Calculated properties

Q: What does r²SCAN+rVV10 give for C5H5O2N3 (No. 11)?
A: The energy above the ground-state hull is 375 meV atom⁻¹, the E_coh is 4.81 eV/atom and the crystallographic density Dx is 1.68 g/cm3.

Task: estimate the r²SCAN+rVV10 result for Sc2Te3 (No. 167).
Answer: energy above the ground-state hull 37 meV atom⁻¹, E_coh 4.59 eV/atom, crystallographic density Dx 5.22 g/cm3 and energy of formation including the spin-orbit interaction -1.396 eV/atom
Experimentally, Sc2Te3 (phase not stated) has a cohesive energy of 4.38 eV per atom (heats of formation) and a density of 5.29 g/cm³.